First-principles data

formula, symmetry, case, functional, remark, result, observed
face-centered tetragonal indium metal, -, "gold at a substitutional site, 1 in 32", rev-vdW-DF2, doubtful: it includes the strain energy of another functional's geometry, ΔE_sub 0.0 eV, -
Ti2Nb2C3, P-1, -, SOGGA11, -, N(E) within ~0.4 eV of E_F 0.406 states/eV per atom, -
Mo₆NbTa₅, Immm, "neutral boron interstitial, 24-atom cell, from the pure elements", PET-OMAD-S (machine-learned potential), -, E_f 0.9 eV, -
Al₆InYN₈, Pm, "substitutional tin on the aluminum site (site 2 of 6), 1 in 12", r2SCAN+rVV10, -, calculated maximum gap around the Fermi energy 1.632 eV; calculated energy of the lowest unoccupied state relative to the highest occupied state 0.000 eV, -
CsCl-type RuV, -, "substitutional lutetium on the vanadium site, 12.5% Lu", MS0, -, N(E) within ~0.4 eV of E_F 0.744 states/eV per atom, -
IrB2, Pmmn, "(100) surface, 4.7 Å film", DFT (r2SCAN), -, surface energy per unit area 2.1 J/m², -
CdAl4As4Se, R3m, -, DFT (r2SCAN), -, lattice parameter along the a axis 4.051 Å; unit-cell parameter c 50.34 Å, -
minium (trilead tetraoxide), -, "substitutional silver on the lead site (3-fold site), 1 in 12", DFT (r2SCAN), -, calculated maximum gap around the Fermi energy 0.550 eV; calculated energy of the lowest unoccupied state relative to the highest occupied state 0.550 eV, "undoped Pb3O4 (red lead, P42/mbc): band gap = 2.25 eV"
ScVSb, -, "(001) film, about 13 Å thick (on the ordered crystal's own axes)", N12, -, vacuum work function 3.4 eV, -
AuLaSi, P6̄m2, "substitutional potassium on the lanthanum site, 1 in 8", SOGGA, -, ΔE_sub 2.7 eV, -
CuBa₂N₂ (100), I4/mmm, 4.0 Å film, r2SCAN+SOC, -, vacuum work function 1.5 eV, -
Ca2CoTeO6, P21/c, "Sr substituting for Ca, 1 in 8", DFT-PBEsol, -, total spin magnetic moment of the cell 12 μB; maximum local spin moment 2.493 μB, -